Computed values

Calculations on [Hf(C6H4O2)(OH)(H2O)4]+ in water (pentagonal bipyramidal, singlet, ligand bound by 2 phenolic O; ligand, in any protonation state: catecholate) with B3LYP-D4/C-PCM with 12 explicit outer waters yield a mean interatomic distance from Hf to the ligand's phenolic O of 2.125 Å, a ⟨r(Hf–O_OH)⟩ of 2.052 Å, a Hf–water bond distance (avg.) of 2.251 Å, a no. of H-bonds donated to outer H₂O of 8 and a no. of H-bonds accepted from outer H₂O of 6. With G0W0@ωB97X-D3(BJ)//ωB97X-D3(BJ), we obtain for gaseous Sn(iPr) (name: isopropyltin) (remark: not checked against measurements) a BE of occupied level 7 (levels counted from the highest, degeneracies grouped) of 13.3 eV, a BE of occupied level 8 (levels counted from the highest, degeneracies grouped) of 13.7 eV, a BE of occupied level 9 (levels counted from the highest, degeneracies grouped) of 14.1 eV, a BE of occupied level 10 (levels counted from the highest, degeneracies grouped) of 15.3 eV, a BE of occupied level 11 (levels counted from the highest, degeneracies grouped) of 15.6 eV and a BE of occupied level 12 (levels counted from the highest, degeneracies grouped) of 15.7 eV. With PBEsol ΔSCF on r2SCAN+rVV10 geometries, we obtain for a surface P atom (bonded to 3 In, and to O of the adsorbate; 0.1 Å below the adsorbate-free surface's top heavy atom) beside adsorbed atomic O on pristine InP(110) (areal coverage of 0.68 per square nanometer) (remark: its lab check passed, but had no case like this) an E_B(P 2p3/2) (adsorbate-free surface E_vac = 0, calibrated to one experimental line) of 134.68 eV and a P 2p3/2 relative binding energy (substrate line set to zero) of 1.17 eV. Calculations on a Si atom (bonded to 3 H and N, and to 2 Cu of the surface) of intact adsorbed (di-sec-butylamino)silane on bare Cu(111) slab (areal coverage of 1.14 per square nanometer) with r2SCAN ΔSCF on r2SCAN+rVV10 geometries (remark: not checked against measurements) yield a core-level Si 2p3/2 binding-energy shift (relative to Si bonded to 3 H and N in gaseous SiH3(NsBu2), after adding the adsorbate-free surface's work function) of -0.99 eV, an initial-state part of the Si 2p3/2 shift (relative to Si bonded to 3 H and N in gaseous SiH3(NsBu2), after adding the adsorbate-free surface's work function) of 1.96 eV and a final-state (screening) part of the Si 2p3/2 shift (relative to Si bonded to 3 H and N in gaseous SiH3(NsBu2), after adding the adsorbate-free surface's work function) of -2.95 eV. Calculations on an NbOI2-type monolayer of TiOF2 (relaxed from a polar start) with HSE06 on r2SCAN+rVV10 geometries (remark: not checked against measurements; the polar form is unstable; another form is lower than the polar one) yield a calculated VBM–CBM gap of 4.71 eV. With r2SCAN ΔSCF on r2SCAN+rVV10 geometries, we obtain for a Cl atom (in BCl2; bonded to B; one of 2 alike) of reacted BCl3 (split into BCl2 (on Ge) and Cl (on Si)) on bare Si0.5Ge0.5(100), with buckled dimers (p(2×2)) (coverage 0.82 per nm²) (remark: not checked against measurements; one random arrangement of the alloy; other products may be lower) a Cl 2p3/2 XPS chemical shift referenced to the Cl atom bonded to B in the free BCl3 molecule of -1.86 eV, an initial-state contribution to the Cl 2p3/2 core-level shift relative to Cl bonded to B in gas-phase BCl3 of 0.10 eV and a final-state component ΔE_final of the Cl 2p3/2 shift from Cl bonded to B in BCl3 gas of -1.96 eV. Calculations on the reaction (O)2Zr(NMe2)2* + H2O → (O)2Zr(NMe2)(OH)* + HNMe2 (co-reactant's ligand exchange; following O-H* + Zr(NMe2)4 → O-Zr(NMe2)3* + HNMe2 and then O-H* + O-Zr(NMe2)3* → (O)2Zr(NMe2)2* + HNMe2; the grafted Zr is bonded to two O and one OH of the surface) on amorphous SiO2 with 4.1 OH per nm² (1.45 nm² cell) with r2SCAN+rVV10 (remark: one patch of a glass that a learned potential made) yield a highest occupied orbital energy E_HOMO of the unreacted slab (vacuum level at zero) of -5.49 eV, a lowest unoccupied energy level of the starting slab with respect to vacuum of -1.26 eV and a change in the slab's outward dipole per supercell on going from the initial surface to the saddle point of -0.34 e Å. Calculations on a Ga atom (with a share of the trapped electrons; neighbours O at 1.89, 1.91 and 1.95 Å; nearest metal In at 2.66 Å; 1.62 Å from the defect) at an O vacancy holding one H (charge -1; as H on metal; the missing O was bonded to 3 In and 1 Ga; nearest metals Ga at 1.6 Å, In at 1.8 Å, In at 2.3 Å, In at 2.7 Å and In at 3.4 Å) in amorphous 3:1:1 indium-gallium-zinc oxide with LAK on r2SCAN geometries (remark: such values missed their lab check; a learned potential made the glass; metals trap two of the electrons, and in HSE06 such forms are almost never as stable as charge +1) yield a ⁷¹Ga quadrupole coupling C_Q (eQV_zz/h) of -21.6 MHz and an EFG asymmetry parameter η of 0.80. Calculations on Ru incorporated on the Al sublattice (Ru_{Al}) in cubic Mo3Al (#223) with optB86b-vdW on r2SCAN geometries (remark: not checked against measurements) yield a solution energy of Ru relative to bulk Ru and bulk Al of 1.57 eV. Calculations on [Mn(C6H5O7)(H2O)3]⁰(aq) (octahedral, quintet, ligand bound by 1 alcohol O and 2 carboxyl O, protonated at carboxyl O; ligand, in any protonation state: citrate) with ωB97M-V/SMD//B3LYP-D4 with no outer waters yield a highest occupied MO energy of -9.650 eV, a lowest virtual orbital energy ε_L (possibly a diffuse state) of -1.146 eV, a solvation energy ΔE_solv in implicit solvent of -316.6 kJ mol⁻¹ and a molecular dipole moment of 25.17 D. Calculations on Si-Ge bond breaking by NH2O⁻(aq) in SiGe modeled as a SiH2(GeH3)-GeH3 cluster (1 M etchant, 3 more waters treated explicitly, associative channel) with r2SCAN-D4/SMD//B3LYP-D4 (remark: this method missed its lab check; ωB97M-V's barriers for Ge and SiGe are far above those from measured etch rates) yield an overall free-energy barrier ΔG‡ (25 °C, largest climb from the reactants or any earlier minimum) of 34.8 kJ mol⁻¹ and a log10 of the Eyring rate constant per bond (s⁻¹) at 25 °C and 1 M etchant of 6.7. Calculations on Mn(OH)(hfac) + e⁻ → Mn(OH) + hfac⁻ (gas-phase DEA) (hfac: hexafluoroacetylacetonato) with r2SCAN-D4//ωB97X-D3(BJ) (remark: not checked against measurements) yield a 0 K thermochemical threshold energy of 0.56 eV.